Calculated properties

rhombohedral LiMgNiZn₃ [R3m], (101̄1) facet | RPBE (remark: on the NiZn2 side of (10−11), next to Ni) | RPBE activation energy for H₂* dissociation 0.16 eV | ETS for H₂ dissociation in RPBE 0.11 eV | DFT-RPBE energy of side-by-side H₂ dissociation products -0.04 eV